Calculated properties

Task: estimate the r2SCAN+rVV10 result for the 193Ir Mössbauer parameters of IrVTe4 (space group Cm, No. 8).
Answer: quadrupole splitting (Ir) 0.90 mm/s, field gradient Vzz (Ir) 5.82 ×10²¹ V/m² and field gradient's asymmetry (Ir) 0.20

Q: What does r2SCAN + SOC give for FePt6Ga (space group P4/mmm, No. 123)?
A: The orbital moments (spins along a, Fe) is 0.050 μB and the orbital moments (spins along c, Fe) is 0.040 μB.